Calculations on tetragonal Rb2KHTe [P4/mmm] with r2SCAN+rVV10 yield an ab-plane effective electron mass of 0.45 m₀ and an electron mass parallel to the c-axis of 0.48 m₀.
With r2SCAN+rVV10, we obtain for triclinic C22H16N2O8 [P-1] an a-axis electron effective mass of 3.5 m₀ and an electron effective mass at 5° from the normal to the ab plane of 19 m₀.
Calculations on triclinic C16H20CaO12P2 [P-1] with r2SCAN+rVV10 yield an a-axis electron effective mass of 0.87 m₀ and an effective mass of electrons (3° from the normal to the a–c plane) of 2.2 m₀.
With r²SCAN, we obtain for tetragonal Rb4AgF5 [I4] an ab-plane effective electron mass of 0.60 m₀ and an electron mass parallel to the c-axis of 0.58 m₀.
With r2SCAN+rVV10, we obtain for Cd2SnCl8 [I-42m] an ab-plane effective electron mass of 0.58 m₀ and an electron mass parallel to the c-axis of 0.62 m₀.
Calculations on trigonal HgTiTeO6 [P-31c] with r²SCAN yield an ab-plane effective electron mass of 0.37 m₀ and an electron mass parallel to the c-axis of 0.51 m₀.
Calculations on orthorhombic FeWO3F2 [Cmcm] with r2SCAN+U yield an a-axis electron effective mass of 0.81 m₀, an effective electron mass in the b direction of 8.1 m₀ and an electron mass parallel to the c-axis of 9.6 m₀.
With r2SCAN+rVV10, we obtain for orthorhombic NH4PH2Se2 [Cmme] an effective electron mass in the b direction of 0.14 m₀, an a-axis electron effective mass of 2.4 m₀ and an electron mass parallel to the c-axis of 3.7 m₀.
With r²SCAN, we obtain for Bi5CuS8 [C2] an effective electron mass in the b direction of 0.12 m₀, an a-axis electron effective mass of 0.29 m₀ and an effective mass of electrons along the ab-plane normal of 11 m₀.
With r2SCAN+rVV10, we obtain for monoclinic CdAsBr [P21/m] an effective electron mass in the b direction of 0.13 m₀, an electron effective mass at 3° from the normal to the ab plane of 0.39 m₀ and an electron mass 3° off the a-axis of 1.1 m₀.
Calculations on tetragonal Rb2VCl5F [I4mm] with r2SCAN+U+rVV10 yield an ab-plane effective electron mass of 7.8 m₀ and an electron mass parallel to the c-axis of 4.4 m₀.
Calculations on KVS2 [C2/c] with r2SCAN+rVV10 yield an electron mass 14° off the a-axis of 4.7 m₀, an effective electron mass in the b direction of 7.0 m₀ and an electron effective mass at 14° from the normal to the ab plane of 16 m₀.
With r2SCAN+rVV10, we obtain for rhombohedral NaAg2AsCl6 [R3] an ab-plane effective electron mass of 1.6 m₀ and an electron mass parallel to the c-axis of 4.1 m₀.
With r2SCAN+rVV10, we obtain for C12H12Cl3N2Sb [P-1] an effective mass mn* for electrons 16° away from [110] of 1.4 m₀, an effective mass mn* for electrons 18° away from [1−10] of 2.4 m₀ and an electron effective mass at 8° from the normal to the ab plane of 4.8 m₀.
Calculations on monoclinic C5H5CdIN6O [P21/c] with r2SCAN+rVV10 yield an effective electron mass in the b direction of 3.5 m₀ and an electron effective mass at 10° from the normal to the ab plane of 18 m₀.
With r²SCAN, we obtain for monoclinic Ba2Cu3ZnF14 [C2/c] an effective electron mass in the b direction of 6.9 m₀.
Calculations on Cs3DyY2Se6 [C2/m] with r2SCAN+rVV10 yield an effective electron mass in the b direction of 0.44 m₀, an a-axis electron effective mass of 0.44 m₀ and an effective mass of electrons along the ab-plane normal of 0.57 m₀.
With r2SCAN+rVV10, we obtain for trigonal BSeF [P3m1] an ab-plane effective electron mass of 0.26 m₀ and an electron mass parallel to the c-axis of 22 m₀.
With r2SCAN+rVV10, we obtain for monoclinic Mn2PtS6 [C2/m] an effective electron mass in the b direction of 0.58 m₀, an electron mass 5° off the a-axis of 2.2 m₀ and an electron effective mass at 5° from the normal to the ab plane of 10 m₀.
With r²SCAN, we obtain for wadeite-type K2HfSi3O9 an ab-plane effective electron mass of 0.50 m₀ and an electron mass parallel to the c-axis of 0.48 m₀.
Calculations on hexagonal Ga2S3 [P61] with r²SCAN yield an ab-plane effective electron mass of 0.36 m₀ and an electron mass parallel to the c-axis of 0.23 m₀.
With r2SCAN+rVV10, we obtain for C16H6O10Ti2 [I4122] an electron mass parallel to the c-axis of 2.5 m₀.
With r2SCAN+rVV10, we obtain for orthorhombic CsCuZrSe3 [Cmcm] an a-axis electron effective mass of 0.25 m₀, an effective electron mass in the b direction of 6.7 m₀ and an electron mass parallel to the c-axis of 9.5 m₀.
With r2SCAN+rVV10, we obtain for monoclinic KTlIn2Br4 [P2/m] an effective electron mass in the b direction of 0.26 m₀, an effective mass of electrons in the [101] direction of 0.28 m₀ and an effective mass of electrons in the [10−1] direction of 0.83 m₀.
With r²SCAN, we obtain for monoclinic KAl(SO4)2 [C2/m] an effective electron mass in the b direction of 0.53 m₀, an electron effective mass at 3° from the normal to the ab plane of 0.55 m₀ and an electron mass 3° off the a-axis of 0.57 m₀.
With r²SCAN, we obtain for Li2ZnH4 [Pnma] an effective electron mass in the b direction of 0.37 m₀, an a-axis electron effective mass of 0.39 m₀ and an electron mass parallel to the c-axis of 0.70 m₀.
Calculations on triclinic NiCo5O12 [P-1] with r2SCAN+U+rVV10 yield an effective mass of electrons in the [110] direction of 2.3 m₀ and an effective mass of electrons in the [1−10] direction of 3.8 m₀.
With r2SCAN+rVV10, we obtain for trigonal PbHfCl6 [P-31c] an ab-plane effective electron mass of 9.8 m₀ and an electron mass parallel to the c-axis of 16 m₀.
Calculations on scheelite-type BaWO4 [I41/a] with r²SCAN yield an ab-plane effective electron mass of 1.9 m₀ and an electron mass parallel to the c-axis of 9.1 m₀.
Calculations on orthorhombic NaLuCl4 [Pbcn] with r2SCAN+rVV10 yield an electron mass parallel to the c-axis of 0.95 m₀, an a-axis electron effective mass of 4.1 m₀ and an effective electron mass in the b direction of 8.7 m₀.
With r2SCAN+rVV10, we obtain for Na(H3PO4)(HSO4) [P21] an effective electron mass in the b direction of 0.51 m₀, an effective mass mn* for electrons 25° away from [10−1] of 0.53 m₀ and an effective mass of electrons in the [101] direction of 0.56 m₀.
With r²SCAN, we obtain for TlLuS2 [R-3m] an ab-plane effective electron mass of 0.91 m₀ and an electron mass parallel to the c-axis of 0.65 m₀.